Q: What does DFT-r2SCAN give for the coincidence interface of Mo(110) with Ti(0001) (matched at 15:14 surface cells, rotated by 0.4°, Ti strained by 1.4% and -0.6%) (remark: an idealized interface; the partner has distorted)?
A: The lowest formation energy of an interfacial Mo vacancy (against bulk Mo) is 1.74 eV.